formula	case	method	remark	energy of adsorption before reaction, with negative values for bound states [eV]	ΔE_rxn from the separated reactants to the product [eV]
otherwise hydrogen-terminated Si(001) 2x1 surface with non-rebonded SB-type steps	reaction H2O(g) → OH* + H* (dissociative adsorption) at two neighbouring atoms of a step's edge (bare Si and bare Si), 4.73 nm² cell	RPBE//r²SCAN+rVV10	not checked against measurements	-0.47	-2.39